| Formula | Case | Functional | Result |
|---|---|---|---|
| gas-phase insertion pathway from In(CH3)3 + SiH2 to In(SiH2CH3)(CH3)2 | - | ωB97X-D3(BJ) | In-C distance (broken bond, in the product) 3.72 Å; In-C Mayer bond order (broken bond, in the product) 0.00; In-Si distance (new bond in the product) 2.55 Å; In-Si Mayer bond order (new bond in the product) 0.91; Si-C distance (new bond in the product) 1.88 Å; Si-C Mayer bond order (new bond in the product) 1.10 |
| gaseous InMe3(py)⁻ | doublet, anion of: trimethyl(pyridine)indium | ωB97X-D3(BJ) | In-C distance (center to ligand) 2.196 Å; In-N distance 2.193 Å; smallest C-In-C angle 113 degrees; largest C-In-C angle 115 degrees; smallest C-In-N angle 103 degrees; largest C-In-N angle 104 degrees |
| gaseous InMe2(OPh) | name: dimethyl(phenoxo)indium | ωB97X-D3(BJ) | In-C distance (center to ligand) 2.122 Å; In-O distance 2.032 Å; C-In-C angle 142 degrees; smallest C-In-O angle 106 degrees; largest C-In-O angle 111 degrees |
| gaseous InMe2(OCH2CF3) | name: dimethyl(2,2,2-trifluoroethoxo)indium | ωB97X-D3(BJ) | In-C distance (center to ligand) 2.128 Å; In-O distance 2.040 Å; C-In-C angle 141 degrees; smallest C-In-O angle 108 degrees; largest C-In-O angle 111 degrees |
| gaseous InMe(NHMe) | name: methyl(methylamido)indium | ωB97X-D3(BJ) | In-C distance (center to ligand) 2.186 Å; In-N distance 2.031 Å; C-In-N angle 114 degrees |
| gaseous InMe2(SiCl3)⁻ | doublet, anion of: dimethyl(trichlorosilyl)indium | ωB97X-D3(BJ) | In-C distance (center to ligand) 2.205 Å; In-Si distance 2.617 Å; C-In-C angle 113 degrees; smallest C-In-Si angle 105 degrees; largest C-In-Si angle 106 degrees |
| gaseous InMe2(OSiMe3) | name: dimethyl(trimethylsiloxo)indium | ωB97X-D3(BJ) | In-C distance (center to ligand) 2.131 Å; In-O distance 2.000 Å; C-In-C angle 138 degrees; smallest C-In-O angle 109 degrees; largest C-In-O angle 113 degrees |
| gaseous InEt(hmds) | name: (bis(trimethylsilyl)amido)(ethyl)indium | ωB97X-D3(BJ) | In-C distance (center to ligand) 2.204 Å; In-N distance 2.085 Å; C-In-N angle 112 degrees |
| gaseous InMe(NEtMe)⁻ | singlet, anion of: (ethylmethylamido)(methyl)indium | ωB97X-D3(BJ) | In-C distance (center to ligand) 2.288 Å; In-N distance 2.162 Å; C-In-N angle 95 degrees |
| gaseous In(tBu)3⁻ | doublet, anion of: tris(tert-butyl)indium | ωB97X-D3(BJ) | In-C distance (center to ligand) 2.265 Å; C-In-C angle 110 degrees |
| gaseous InMe2(SH) | name: dimethyl(sulfanyl)indium | ωB97X-D3(BJ) | In-C distance (center to ligand) 2.139 Å; In-S distance 2.392 Å; C-In-C angle 132 degrees; smallest C-In-S angle 113 degrees; largest C-In-S angle 115 degrees |
| gaseous InMe2Et⁻ | doublet, anion of: ethyldimethylindium | ωB97X-D3(BJ) | In-C distance (center to ligand) 2.233 Å; smallest C-In-C angle 107 degrees; largest C-In-C angle 108 degrees |